First-principles data

Compound; System; Functional; Remark; log k (base 10, k in s⁻¹) for the surface reaction from the adsorbed state at 250 °C
amorphous SiO2 with 4.1 OH per nm²; "reaction O-H* + Ru(EtCp)(dmpd) → O-Ru(EtCp)* + Hdmpd (Ru(EtCp)(dmpd) = (2,4-dimethylpentadienyl)(ethylcyclopentadienyl)ruthenium) at a full inhibitor layer of butylphosphonic acid (bound by BuPO3H2 + OH* → PC4H10O3* + H2O; 3.4 per nm²), 1.45 nm² cell, gas at 10 Pa"; transition-state theory on optB88-vdW//r2SCAN+rVV10; "not checked against measurements; from a constrained structure, not a true saddle; one patch of a glass that a learned potential made; the slab has a lower form; with estimated vibrations"; -18.5